{"compound": "MgCd2Se2Te", "space_group": "P3m1", "system": "(11-20) surface, 6.6 Å film", "method": "PET-OMAD-S (machine-learned potential)", "surface energy [J m-2]": 0.3}